Computed values

compound  space group  system  theory  result  experiment
aluminum nitride  P6_3/mmc, no. 194  started as NiAs type  PBE  mass density 3.952 g/cm^3; mean NN distance 2.051 angstrom; lattice parameter a 2.855 angstrom; c-axis length 4.881 angstrom; minimum Al–neighbor distance d_min 2.051 angstrom  AlN (2H, P63mc): density 3.26 g/cm³
Ga3In3Se4Te2  -  2D form  HSE06@PBE  calculated Eg^dir 2.127 eV  -